Simulation summary

At the HSE06 level, Al on Si's site next to interstitial Cu in alpha-quartz SiO2 (P3221) (charge +1, spin 1/2, about C1 symmetry, nucleus: Cu with 3 O at 1.86 to 1.99 Å, part of the defect and with the most spin) (remark: transition-metal guests' couplings missed their lab check; the orbital term is left out, and may be large) shows a ⁶³Cu anisotropic hyperfine constant b (A∥ = a + 2b) of -266 MHz.